GGA-PBEsol run on Sc2Cr2CSi2 [C2/m] finished: bulk modulus B = 157 GPa
MACE-MPA-0 (machine-learned potential) run on MgCdO2 [Pmmn] finished: bulk modulus B = 132 GPa